Calculated properties

Calculations on Ca2Ni5Si4 (calcium nickel silicide) [Fmmm] with DFT (r2SCAN) yield an interband ε2 (0.5 eV) of 91, an interband ε2 (0.75 eV) of 38, an interband ε2 (1 eV) of 29, an interband ε2 (1.25 eV) of 18, an interband ε2 (1.5 eV) of 14 and an interband ε2 (2 eV) of 10.

With DFT (r2SCAN), we obtain for intermetallic Ti3CoBe8 [R3m] an interband ε2 (3 eV) of 19 and an interband ε2 (5 eV) of 6.3.

Calculations on intermetallic WMo2Fe [Cmmm] with DFT (r2SCAN) yield an interband ε2 (3 eV) of 23 and an interband ε2 (5 eV) of 16.

With DFT (r2SCAN), we obtain for intermetallic Ni3InGa2 [P6/mmm] an interband ε2 (0.5 eV) of 23, an interband ε2 (0.75 eV) of 29, an interband ε2 (1 eV) of 30, an interband ε2 (1.25 eV) of 36, an interband ε2 (1.5 eV) of 31 and an interband ε2 (2 eV) of 15.

With DFT (r2SCAN), we obtain for CaAuGa3 [I4mm] an interband ε2 (0.5 eV) of 28, an interband ε2 (0.75 eV) of 12, an interband ε2 (1 eV) of 12, an interband ε2 (1.25 eV) of 18, an interband ε2 (1.5 eV) of 29 and an interband ε2 (2 eV) of 24.

With DFT (r2SCAN), we obtain for intermetallic Ca2ZnAl [Amm2] an interband ε2 (3 eV) of 5.3 and an interband ε2 (5 eV) of 4.8.

With r2SCAN+rVV10, we obtain for La4SiAsTe2 [P2/m] an interband ε2 (0.5 eV) of 0.68, an interband ε2 (0.75 eV) of 0.41, an interband ε2 (1 eV) of 1.6, an interband ε2 (1.25 eV) of 6.0, an interband ε2 (1.5 eV) of 7.4 and an interband ε2 (2 eV) of 5.2.

Calculations on LaYIrGe2 [C2/m] with DFT (r2SCAN) yield an interband ε2 (3 eV) of 12 and an interband ε2 (5 eV) of 10.

With DFT (r2SCAN), we obtain for intermetallic TaRh5Ga4 [P4/mmm] an interband ε2 (0.5 eV) of 37, an interband ε2 (0.75 eV) of 27, an interband ε2 (1 eV) of 26, an interband ε2 (1.25 eV) of 29, an interband ε2 (1.5 eV) of 27 and an interband ε2 (2 eV) of 18.

Calculations on TaNb12Pt3 [Pmmm] with DFT (r2SCAN) yield an interband ε2 (3 eV) of 17 and an interband ε2 (5 eV) of 13.

Calculations on Ti2MnFePt2Ga2 [P-4m2] with DFT (r2SCAN) yield an interband ε2 (3 eV) of 16 and an interband ε2 (5 eV) of 11.

With DFT (r2SCAN), we obtain for PdAl4Ge [I41/amd] an interband ε2 (3 eV) of 23 and an interband ε2 (5 eV) of 6.5.

Calculations on TiNb6Mo2 [C2/m] with DFT (r2SCAN) yield an interband ε2 (3 eV) of 19 and an interband ε2 (5 eV) of 18.

Calculations on intermetallic Mg4Pd2PtAu [R-3m] with DFT (r2SCAN) yield an interband ε2 (3 eV) of 6.8 and an interband ε2 (5 eV) of 3.3.

Calculations on intermetallic RuPd8 [I4/mmm] with DFT (r2SCAN) yield an interband ε2 (0.5 eV) of 78, an interband ε2 (0.75 eV) of 63, an interband ε2 (1 eV) of 63, an interband ε2 (1.25 eV) of 50, an interband ε2 (1.5 eV) of 40 and an interband ε2 (2 eV) of 24.

Calculations on PtAlO2 (platinum aluminum oxide) [P6_3/mmc] with DFT (r2SCAN) yield an interband ε2 (0.5 eV) of 14, an interband ε2 (0.75 eV) of 9.7, an interband ε2 (1 eV) of 6.8, an interband ε2 (1.25 eV) of 4.9, an interband ε2 (1.5 eV) of 4.0 and an interband ε2 (2 eV) of 3.2.